Simulation summary

DFT-r2SCAN predicts that a (101) slab of orthorhombic lithium magnesium nitride has an E_surf of 1.1 J/m2.

the RPA on formation and cohesion (on r2SCAN's orbitals) gives lithium nitrate (R-3c, rhombohedral) a RPA cohesive energy of 3.67 eV/atom and an ACFDT-RPA formation energy of -0.959 eV/atom. Measurements on it find a formation enthalpy of -115.47 kcal/mol (298 K).

DFT-r2SCAN gives calcium chromate(VI) (I41/amd, tetragonal) a bulk modulus K of 80 GPa. In the lab, it shows a bulk modulus of 103.7 GPa.

DFT-r2SCAN predicts that MgNiSnO4 (Imma, orthorhombic) has an atomic volume of 11 Å3/atom.